Formula & Space group & Case & Functional & Remark & Result \\
\hline
LaLuSi2 & Amm2 & - & HSEsol & - & N(E) within ~0.2 eV of E$_{F}$ 0.540 states/eV per atom; average Fermi velocity 4.079 10⁵ m/s \\
tetragonal Ga$_{3}$HgIr$_{4}$ & P4/mmm & - & GGA-PBEsol & - & R(589 nm) 47.81 %; real refractive index (589 nm) 3.004; absorption index k at 589 nm 2.644; real refractive index (193 nm) 2.515; absorption index k at 193 nm 2.220 \\
cubic ordered Sn$_{0.5}$Ge$_{2.5}$N$_{4}$ & F$\bar{4}$3m & keeping the SnSi$_{5}$N$_{8}$ lattice & MVS & - & electron effective mass 0.38 m₀ \\
Nb2CrMn & Fm-3m & - & HSE06 & - & volume 14.3 Å³ per atom \\
cubic MnCsBr$_{3}$ & Pm$\bar{3}$m & keeping the CsMnCl$_{3}$ lattice & HSE06 & - & electron effective mass 0.29 m₀ \\
tetragonal Pt$_{4}$Fe$_{5}$ & I4/mmm & ferromagnetically ordered & TM & - & N(E) within ~0.4 eV of E$_{F}$ 0.902 states/eV per atom; spin polarization near the Fermi level -45.44 %; maximum spin magnetic moment on a single atom 2.850 Bohr magnetons \\
tetragonal Al$_{4}$Ga$_{3}$LiCa$_{2}$ & P$\bar{4}$m2 & - & r²SCAN & - & a-axis lattice constant 4.217 Å; c 11.20 Å; ρ 3.372 g/cm³; ⟨d$_{NN}$⟩ 2.695 Å \\
rhombohedral Pt$_{2}$TiS$_{6}$ & R$\bar{3}$ & - & rev-vdW-DF2 & - & hole effective mass m$_{h}$* harmonically averaged over directions 0.902 m₀ \\
orthorhombic CuBa$_{2}$P$_{2}$ & Cmc2$_{1}$ & - & PET-MAD-S 1.6 (machine-learned potential) & - & enthalpy of formation -0.95 eV per atom \\
orthorhombic Al$_{6}$Au$_{5}$Ag$_{3}$ & Amm2 & under an applied pressure of 10 GPa & r²SCAN & - & computed E$_{g}$ 0.00 eV \\
GeF4 & C2/c & - & DD-RSH-CAM & - & computed minimum vertical band gap 13.72 eV \\
rhombohedral CaSbS$_{3}$ & R$\bar{3}$ & - & LDA & doubtful: it includes the strain energy of another functional's geometry & enthalpy of formation -0.92 eV per atom \\